Cmcm CaAg(010) on top of P6_3/mmc Mg(0001)
functional: r2SCAN+rVV10
ideal work of separation (W_sep): 1.06 J/m^2
shortest nearest-neighbor distance across the interface: 2.95 Å
contact potential difference: -1.20 eV

P6_3/mmc Hf(10-10) on top of P4_2/mmc PtS(110)
functional: r2SCAN+rVV10
remark: this method failed a lab check: work of separation
ideal work of separation (W_sep): 4.30 J/m^2

R-3m KNdS2(10-14) on I-42d ZnSnAs2(110)
functional: r2SCAN+rVV10
ideal work of separation (W_sep): 0.52 J/m^2
shortest nearest-neighbor distance across the interface: 2.44 Å
potential step due to the interface dipole: -0.93 eV

P-4m2 AlGaAs2(100) [zincblende (110)] on top of I-42d CuInSe2(110)
functional: r2SCAN+rVV10
ideal work of adhesion: 1.52 J/m^2
distance between the closest film and substrate atoms: 2.35 Å
interface dipole barrier: -0.03 eV

P42/n Nb3Si(110) on Im-3m W(110)
functional: r2SCAN+rVV10
ideal work of separation (W_sep): 5.73 J/m^2
shortest nearest-neighbor distance across the interface: 2.60 Å
contact potential difference: -0.64 eV

Cd(0001) coating on MoC(10−10)
functional: r2SCAN+rVV10
separation work: 1.59 J/m^2
work of adhesion (limited to the metal's work of cohesion): 0.92 J/m^2
wetting angle: 0 degrees
interfacial separation: 2.40 Å

C2/m AlWO4(20-1) on top of P6_3/mmc WS2(0001)
functional: r2SCAN+rVV10
ideal work of separation (W_sep): 0.32 J/m^2
shortest nearest-neighbor distance across the interface: 2.89 Å
potential step due to the interface dipole: 0.67 eV

Fm-3m Rh(111) on Pnma ScAlO3(100)
functional: r2SCAN+rVV10
remark: this method failed a lab check: work of separation
ideal work of separation (W_sep): 1.67 J/m^2

Cr(110) coating on WSi2(101)
functional: r2SCAN+rVV10
remark: this method failed its lab check
separation work: 4.27 J/m^2
work of adhesion (limited to the metal's work of cohesion): 4.27 J/m^2
wetting angle: 69 degrees

P6_3/mmc La(0001) on top of Pnnm RuSb2(110)
functional: r2SCAN+rVV10
remark: this method failed a lab check: work of separation
ideal work of separation (W_sep): 2.56 J/m^2

Ru(0001) coating on Pd2Si(0001)
functional: r2SCAN+rVV10
separation work: 3.67 J/m^2
work of adhesion (limited to the metal's work of cohesion): 3.67 J/m^2
wetting angle: 82 degrees
interfacial separation: 1.90 Å

C2/m Hf2Te(100) on top of Pm-3n Nb3Pt(110)
functional: r2SCAN+rVV10
ideal work of separation (W_sep): 2.97 J/m^2
shortest nearest-neighbor distance across the interface: 2.80 Å
contact potential difference: -0.02 eV